Simulation summary

Crystal	Symmetry	System	Method	Remark	Result
SiO2	P3121	α-quartz structure, in biaxial tension in (0001), equal strains in the plane, free along its normal	HSE06 on r2SCAN geometries	not checked against measurements; in r2SCAN an instability sets in before the peak	theoretical biaxial strength estimated at the peak-stress strain from r2SCAN 58.6 GPa
Si	Fd-3m	(110) equi-biaxial tensile straining with free Poisson relaxation perpendicular to the plane	RPBE	not checked against measurements	ideal biaxial tensile strength σ$_{id}$ (first peak in true stress) 15.9 GPa; biaxial engineering strain at peak stress 16 %
Si$_{3}$N$_{4}$	P6$_{3}$/m	β-Si$_{3}$N$_{4}$ prototype, balanced biaxial tensile strain in (0001), Poisson relaxation allowed along the normal	DFT (PBEsol)	not checked against measurements	ideal biaxial tensile strength σ$_{id}$ (first peak in true stress) 43.1 GPa; biaxial engineering strain at peak stress 13.1 %
W	Im-3m	(100) equi-biaxial tensile straining with free Poisson relaxation perpendicular to the plane	DFT (r2SCAN)	not checked against measurements	ideal biaxial tensile strength σ$_{id}$ (first peak in true stress) 35.8 GPa; biaxial engineering strain at peak stress 9 %; ideal strength normalized by the biaxial modulus 0.057
LiNbO$_{3}$	R3c	LiNbO$_{3}$ structure, (10-10) biaxial tension, equal in-plane strains, zero out-of-plane normal stress	RPBE	not checked against measurements	ideal biaxial tensile strength σ$_{id}$ (first peak in true stress) 5.14 GPa; biaxial engineering strain at peak stress 4.6 %
C	Fd-3m	(100) equi-biaxial tensile straining with free Poisson relaxation perpendicular to the plane	HSE06 on r2SCAN geometries	not checked against measurements	theoretical biaxial strength estimated at the peak-stress strain from r2SCAN 123.1 GPa
InP	F-43m	(111) equi-biaxial tensile straining with free Poisson relaxation perpendicular to the plane	DFT (r2SCAN)	not checked against measurements	ideal biaxial tensile strength σ$_{id}$ (first peak in true stress) 12.1 GPa; biaxial engineering strain at peak stress 20 %; ideal strength normalized by the biaxial modulus 0.083
HfO$_{2}$	P2$_{1}$/c	baddeleyite-type, a < b < c setting, β = 100°, isotropic in-plane tensile strain in (100), stress-free along the normal	DFT (PBEsol)	not checked against measurements; the functionals may not fail in the same way	ideal biaxial tensile strength σ$_{id}$ (first peak in true stress) 15.4 GPa; biaxial engineering strain at peak stress 5 %